formula	space group	theory	lowest Γ-point phonon frequency excluding acoustic modes (imaginary reported as negative) [cm⁻¹]
PdFeSrGe2	I-4m2	MACE-MPA-0 (machine-learned potential)	86.63
MoTiSi2	Pmn2_1	PET-OMat-S (machine-learned potential)	166.0